With RPA@r2SCAN, we obtain for Co$_{4}$Hf$_{2}$Si$_{3}$Ge (space group #38) a mixing enthalpy with respect to I4/mmm Co$_{2}$HfSi$_{2}$ and I4/mmm Co$_{2}$HfGe$_{2}$ of 2.458 meV per atom.